Simulation summary

According to SevenNet-l3i5 (machine-learned potential), oxygen-site chlorine in cubic rhenium trioxide (substituted fraction x = 1/24) has a substitution energy E$_{sub}$ of 2.43 eV.
At the DFT (PBEsol) level, C substituting for N (next to 3 Mg and 2 Sn) in MgSnN2 [P-6m2] (1 in 16) shows a substitution energy E$_{sub}$ of 4.07 eV.